First-principles data

Within DD-PBE0 on HSE06 geometries, Ga on Al's site next to Zn on Al's site in alpha-Al2O3 [R-3c] (charge 0, spin 1/2, about C1 symmetry) (remark: HSE06, which gave the structure, may spread the hole too far) is found to have a net spin on all the Al atoms of -0.02 electrons, a net spin on all the Ga atoms of 0.00 electrons, a net spin on all the O atoms of 0.98 electrons and a net spin on all the Zn atoms of 0.04 electrons.
Lithium substituting for aluminum (Li_Al) in wurtzite aluminum nitride (defect charge +1, electron spin 3/2, point symmetry close to C_3v) was studied in DD-PBE0 on HSE06 geometries, where its net spin on all the Al atoms equals 0.00 electrons, its net spin on all the Li atoms equals 0.13 electrons and its net spin on all the N atoms equals 2.87 electrons.